- monoclinic HfO2 [P21/c], interstitial Mo, net spin 1 μB at charge +3 and 2 μB at charge +2, in a metastable form at charge +2: DD-r2SCAN (remark: a lower electronic state was found; from an extrapolated curve; such barriers missed their lab check, and real ones can be far lower) ΔEb for electron capture, q = +3 (classical, from potential energy curves along the configuration coordinate) 1.32 eV